{"formula": "CdCN2 (01-12)/ZnSe2 (110) interface", "xc": "r2SCAN+rVV10", "work of separation [J/m²]": 0.56, "shortest distance across [Å]": 2.04, "interface dipole [eV]": -0.25}
{"formula": "MoSi2 (110)/NiTe2 (0001) interface", "xc": "r2SCAN+rVV10", "work of separation [J/m²]": 1.33, "shortest distance across [Å]": 2.72, "contact potential [eV]": -0.55}
{"formula": "Gd3GaO6 (110)/cubic CdSe (110) interface", "xc": "r2SCAN+rVV10", "work of separation [J/m²]": 0.63, "shortest distance across [Å]": 2.24, "interface dipole [eV]": -1.24}
{"formula": "I4/mmm TiGa3(001) on Fm-3m VH2(111)", "xc": "r2SCAN+rVV10", "work of separation [J/m²]": 2.62, "shortest distance across [Å]": 1.88, "contact potential [eV]": -0.15}
{"formula": "La2O2Te (101)/Pb3O4 (110) interface", "xc": "r2SCAN+rVV10", "work of separation [J/m²]": 0.69, "shortest distance across [Å]": 2.46, "interface dipole [eV]": -1.16}
{"formula": "In (101) in contact with CdF2 (110) (fluorite type)", "xc": "r2SCAN+rVV10", "remark": "this method failed a lab check: a work of adhesion's change between two substrates", "work of separation [J/m²]": 0.87, "work of adhesion (at most twice the metal's surface energy) [J/m²]": 0.87}
{"formula": "C2/m CoGe(110) on R-3m PtCoO2(11-20)", "xc": "r2SCAN+rVV10", "work of separation [J/m²]": 2.71, "shortest distance across [Å]": 1.86, "contact potential [eV]": 0.02}
{"formula": "P6/mmm LaGa2(0001) on Pnma Cr3C(010)", "xc": "r2SCAN+rVV10", "work of separation [J/m²]": 3.86, "shortest distance across [Å]": 2.44, "contact potential [eV]": -0.53}